Calculations on NbCrSi [P-62m] with r²SCAN yield a volume of 14.7 Å³ per atom.
With r²SCAN, we obtain for orthorhombic BaPb₆Sn₂ [Immm] a volume of 32.6 Å³ per atom.